Calculated properties

BaMn2PSb (space group I4mm, #107) by MACE-MPA-0 (machine-learned potential) -> lowest zone-center optical phonon frequency (negative if imaginary) 92.13 cm⁻¹
AlF6InPb (space group P312, #149) by vdW-DF-C09 -> lowest zone-center optical phonon frequency (negative if imaginary) -76.78 cm⁻¹